DFT results

Compound & Space group & Theory & Result \\
\hline
YPt4Al & Cmmm & r2SCAN & N(E$_F$) with SOC 0.31 per eV per atom; cohesion energy calculated with SO coupling 5.75 eV atom⁻¹ \\
La$_4$PTe$_2$S & #10 & r2SCAN+rVV10 & N(E$_F$) with SOC 0.44 per eV per atom \\